Q: What does r2SCAN+rVV10 give for Na₃Ni₁₁Co₃O₂₈ (P1, #1) (no spin)?
A: The formation energy per atom is -1.17 eV/atom.

Experiment gives KWF6 (phase not stated) a formation enthalpy of -2224 kJ/mol (single crystal).
Q: What does r2SCAN+U give for KWF₆ (Immm, #71)?
A: The formation energy per atom is -2.93 eV/atom.

Q: What does r2SCAN+U+rVV10 give for K₂NiFeCl₆ (P2₁/c, #14)?
A: The formation energy per atom is -1.57 eV/atom.

Q: What does GGA-PBE give for Nb₂VAu (Ama2, #40)?
A: The formation energy per atom is -0.07 eV/atom.

Task: estimate the HSE result for V₇O₁₅ (P1, #1).
Answer: formation energy per atom -2.52 eV/atom

Q: What does r²SCAN give for YFe₃NiB (P6/mmm, #191)?
A: The formation energy per atom is -0.20 eV/atom.

Q: What does r²SCAN give for HfCuSn (P6₃/mmc, #194)?
A: The formation energy per atom is -0.28 eV/atom.

Q: What does r2SCAN+rVV10 give for Li₂SrGeTe₄ (I4̄2m, #121)?
A: The formation energy per atom is -0.97 eV/atom.